Formula, System, Method, Remark, Result
gallium(III) arsenide, "vacancy–Si defect pair (V_As–Si_As), +1 charge state, S = 1/2, symmetry close to Cs", HSE06, this charge is never the stable one, integrated spin density summed over all As sites 0.24 electrons; integrated spin density summed over all Ga sites 0.76 electrons; integrated spin density summed over all Si sites 0.00 electrons
4H-silicon carbide, "B–As defect pair (B_C–As_Si), 4H stacking, q = +1, S = 1/2, C and Si sublattice sites both k-type, ≈C1 symmetry", r2SCAN on HSE06 geometries, probably depends on the cell's size, integrated spin density summed over all As sites 0.00 electrons; integrated spin density summed over all B sites 0.25 electrons; integrated spin density summed over all C sites 0.63 electrons; integrated spin density summed over all Si sites 0.13 electrons